Computed values

MACE-MPA-0 (machine-learned potential) predicts that the neutral iron vacancy in FeIrRhPd [No. 99] (supercell size: 32 atoms, reference: pure elements) has a defect formation energy of 1.7 eV.
PBEsol predicts that the (110) facet of TiPdSi [No. 62] (4.8 Å thick film) has a WF of 4.6 eV.